Within optB88-vdW, a neutral vacancy on the Ga sublattice (V$_\text{Ga}$) (site 4 of 4) in Ga$_{3}$As$_{2}$Sb (R3) (24 atoms per supercell, pure elements as reference) (remark: doubtful: it includes the strain energy of another functional's geometry) is found to have an E$_{f}$ of 2.31 eV.

Within HSE06+D3(BJ), a neutral Sb vacancy in SbN2Te2 (P-1) (35-atom cell, from the pure elements) (remark: doubtful: it includes the strain energy of another functional's geometry) is found to have an E$_{f}$ of 0.43 eV.

Within HSE06 hybrid DFT, a neutral vacancy on the Te sublattice (V$_\text{Te}$) (next to 2 Nb and 1 Re) in NbReS$_{2}$Te$_{2}$ (Imm2) (36 atoms per supercell, pure elements as reference) (remark: doubtful: it includes the strain energy of another functional's geometry) is found to have an E$_{f}$ of 1.51 eV.

Within r2SCAN+rVV10, neutral antisite Ti on the Pd sublattice (Ti$_\text{Pd}$) in TiPdTe$_{4}$ (P$\bar{3}$m1) (24 atoms per supercell, pure elements as reference) is found to have an E$_{f}$ of -1.01 eV.

A neutral vacancy on the Hf sublattice (V$_\text{Hf}$) in HfZrAuAg (P4mm) (32 atoms per supercell, pure elements as reference) was studied in r2SCAN+SOC (remark: doubtful: it includes the strain energy of another functional's geometry), where its E$_{f}$ equals 3.30 eV.

Neutral antisite Te on the Ga sublattice (Te$_\text{Ga}$) (site 6 of 8) in Ga$_{8}$TeSe$_{5}$S$_{2}$ (P1) (32 atoms per supercell, pure elements as reference) was studied in N12 (remark: doubtful: it includes the strain energy of another functional's geometry), where its E$_{f}$ equals 2.63 eV.

Within mBEEF, a neutral vacancy on the Cs sublattice (V$_\text{Cs}$) in Cs$_{2}$SrCdCl$_{6}$ (Fm$\bar{3}$m) (30 atoms per supercell, pure elements as reference) (remark: doubtful: it includes the strain energy of another functional's geometry) is found to have an E$_{f}$ of 6.19 eV.

Within AM05, neutral O at an interstitial site (O$_\text{i}$) in Si (C2/m) (54 atoms per supercell, pure elements as reference) (remark: doubtful: it includes the strain energy of another functional's geometry) is found to have an E$_{f}$ of -3.08 eV.